{"compound": "β-Si3N4", "space_group": "#176", "system": "pair made of substitutional P on the Si site and substitutional O on the N site, most stable configuration of each charge state", "method": "DD-r2SCAN", "remark": "not checked against measurements", "relaxation volume for q = -2, E_F at the VBM [Å^3]": 5.2, "defect relaxation volume in charge state -2 at E_F = E_CBM [Å^3]": 0.7, "strain derivative of the defect formation energy, dE_f/dε, for biaxial tension in the (001) plane, q = -2, E_F at the VBM [meV/%]": -92, "lowest slope of formation energy vs. tensile strain among defect orientations, uniaxial stress along [100], charge -2, Fermi level at the valence band maximum [meV/%]": -50, "max ∂E_form/∂ε for [100] uniaxial stress, tension positive, maximum taken over orientations, charge state q = -2, ε_F = VBM [meV/%]": -1}
{"compound": "C", "space_group": "#227", "system": "substitutional N, most stable configuration of each charge state", "method": "r2SCAN", "relaxation volume for q = +1, E_F at the VBM [Å^3]": -0.2, "defect relaxation volume in charge state +1 at E_F = E_CBM [Å^3]": 0.7, "strain derivative of the defect formation energy, dE_f/dε, for biaxial tension in the (001) plane, q = +1, E_F at the VBM [meV/%]": 9, "strain coefficient of the formation energy for uniaxial stress along [110], tension positive, charge state q = +1, E_F = VBM [meV/%]": 4}
{"compound": "theta-Al2O3", "space_group": "C2/m", "system": "N on O's site next to a vacancy of O, in its lowest form at each charge", "method": "r2SCAN", "remark": "not checked against measurements", "relaxation volume for q = -1, E_F at the VBM [Å^3]": 1.6, "defect relaxation volume in charge state -1 at E_F = E_CBM [Å^3]": -5.6, "strain derivative of the defect formation energy, dE_f/dε, for biaxial tension in the (001) plane, q = -1, E_F at the VBM [meV/%]": -18, "strain coefficient of the formation energy for uniaxial stress along [100], tension positive, charge state q = -1, E_F = VBM [meV/%]": -47}
{"compound": "bixbyite In2O3", "space_group": "#206", "system": "substitutional Co on the In site, most stable configuration of each charge state", "method": "HSE06", "remark": "not checked against measurements", "relaxation volume for q = -1, E_F at the VBM [Å^3]": -3.3, "defect relaxation volume in charge state -1 at E_F = E_CBM [Å^3]": -9.2}
{"compound": "monoclinic HfO2", "space_group": "P21/c", "system": "C on O's site next to Ti on Hf's site, in its lowest form at each charge", "method": "HSE06", "remark": "not checked against measurements", "relaxation volume for q = -2, E_F at the VBM [Å^3]": 2.3, "defect relaxation volume in charge state -2 at E_F = E_CBM [Å^3]": 2.2, "strain derivative of the defect formation energy, dE_f/dε, for biaxial tension in the (001) plane, q = -2, E_F at the VBM [meV/%]": -44, "strain coefficient of the formation energy for uniaxial stress along [100], tension positive, charge state q = -2, E_F = VBM [meV/%]": -84}
{"compound": "4H-SiC", "space_group": "#186", "system": "pair made of a Si vacancy defect and substitutional As on the Si site, in the lowest-lying minimum on its diffusion path", "method": "r2SCAN", "remark": "a rival form or path lies close; not checked against measurements", "relaxation volume for q = -2, E_F at the VBM [Å^3]": 5.7, "defect relaxation volume in charge state -2 at E_F = E_CBM [Å^3]": 5.0}
{"compound": "zinc blende InP", "system": "pair made of an interstitial H atom and a P vacancy defect, most stable configuration of each charge state", "method": "HSE06", "relaxation volume for q = +2, E_F at the VBM [Å^3]": 13.7, "defect relaxation volume in charge state +2 at E_F = E_CBM [Å^3]": 42.1, "strain derivative of the defect formation energy, dE_f/dε, for biaxial tension in the (001) plane, q = +2, E_F at the VBM [meV/%]": -55, "lowest slope of formation energy vs. tensile strain among defect orientations, uniaxial stress along [110], charge +2, Fermi level at the valence band maximum [meV/%]": -32, "max ∂E_form/∂ε for [110] uniaxial stress, tension positive, maximum taken over orientations, charge state q = +2, ε_F = VBM [meV/%]": -23}
{"compound": "fcc Ir", "space_group": "#225", "system": "substitutional Cd", "method": "r2SCAN", "remark": "the same calculation in PBEsol missed its lab check", "V_rel [Å^3]": 3.9, "dE_f/dε for biaxial strain in the (111) plane, tension positive [meV/%]": -139, "slope of defect formation energy vs. axial tensile strain, uniaxial stress in the [100] direction [meV/%]": -41}